First-principles data

H loss from adsorbed N₂H₄ to give NH₂NH* and H* on Ir(111) after preadsorption of 1.9 C5H5 per nm², 1.61 nm² cell by r²SCAN+rVV10//rev-vdW-DF2 (remark: the same calculation in rev-vdW-DF2 missed its lab check on clean surfaces' barriers; the layer has a lower arrangement that the search missed; the clean surface's cell may differ in width) -> ETS(covered) − ETS(clean), both relative to the gas phase 0.46 eV
the reaction HCHO* → HCO* + H* on Mo(110) precovered with 2.3 (EtCp) per nm², 1.75 nm² cell by optB88-vdW//rev-vdW-DF2 (remark: the same calculation in rev-vdW-DF2 missed its lab check on clean surfaces' barriers; the clean surface's cell may differ in width) -> ETS(covered) − ETS(clean), both relative to the gas phase 0.29 eV